DFT results

Task: estimate the DFT (PBEsol) result for a 2-atom Mn cluster on bare RuAl(110) (lowest flat-lying form).
Answer: shortest Mn-Mn bond length in the cluster 3.05 Å, d$_{min}$(Ru_surf) 2.39 Å, net Bader charge of the cluster 0.64 e, sum of the Hirshfeld spin moments of the cluster atoms 8.2 μ_B and E$_{adh}$, frozen free-cluster reference (positive = bound) 7.19 eV

Task: estimate the r2SCAN+rVV10 result for 5-atom Mn cluster on the clean buckled-dimer Si(100)-p(2×2) surface (lowest heaped or upright form) (remark: may include a change of the surface itself; an atom lies within the surface).
Answer: shortest Mn-Mn bond length in the cluster 2.58 Å, d$_{min}$(Si_surf) 2.47 Å, net Bader charge of the cluster 2.16 e, sum of the Hirshfeld spin moments of the cluster atoms 4.5 μ_B and E$_{adh}$, frozen free-cluster reference (positive = bound) 9.79 eV